According to r²SCAN+rVV10, ordered Mg$_{0.5}$Cd$_{0.5}$SiSbAs (C2) (remark: doubtful: it includes the strain energy of another functional's geometry) has an energy of mixing from MgCdSi2As4 and MgCdSi2Sb4 in the I-4 structure of 26.18 meV/atom.